Computed values

At the transition-state theory on ωB97M-V//r2SCAN+rVV10 level, the reaction Si2H6(g) + H* → SiH3* + SiH4(g) (exchange with a surface group; the molecule's Si atom gives one of its own H atoms to the leaving group, and takes the surface's) at a surface Si atom on H-passivated Si(001)-(2×1) with −1.5% biaxial in-plane strain (lateral cell area of 2.29 nm²) (remark: not checked against measurements) shows a common logarithm of the rate constant in s⁻¹ for the adsorbed reactant to cross the barrier at 800 °C of 4.0 and a common logarithm of the rate constant in s⁻¹ for the adsorbed reactant to cross the barrier at 1000 °C of 5.3.
At the transition-state theory on HSE06-D3(BJ)//r2SCAN+rVV10 with a ωB97M-V cluster correction level, the reaction O-H* + SiMeCl3 → O-SiMeCl2* + HCl (first ligand exchange) on α-cristobalite SiO2(101) surface with 4.9 single silanol groups/nm² (lateral cell size 1.63 nm²) (remark: r2SCAN+rVV10 missed its lab check on barriers) shows a lg(k/s⁻¹) for passage over the barrier from the adsorbed state at 300 °C of 3.9 and a lg(k/s⁻¹) for passage over the barrier from the adsorbed state at 400 °C of 5.0.